Q: What does transition-state theory on optB88-vdW//r²SCAN+rVV10 (no better than guessing on published processes) give for the initial uptake of tricarbonyl(2,3-dimethylbutadiene)ruthenium after the inhibitor acetylacetone (enol) (100 Pa; a full layer wherever it stays) on bare Ru(0001) versus amorphous Si3N4 with 4.3 NH2 and 4.3 NH per nm² (precursor at 10 Pa) (remark: r2SCAN+rVV10 missed its lab check on sticking probabilities; first steps on ideal surfaces, not a film's selectivity; one patch of a glass that a learned potential made; the slab has a lower form; this approach missed its lab check on selectivity; uptake on Ru(0001) may be too high)?
A: The log10[uptake rate on Ru(0001) / uptake rate on Si3N4] at 150 °C is -2.8, the log10[uptake rate on Ru(0001) / uptake rate on Si3N4] at 250 °C is -2.7 and the log10[uptake rate on Ru(0001) / uptake rate on Si3N4] at 350 °C is -2.6.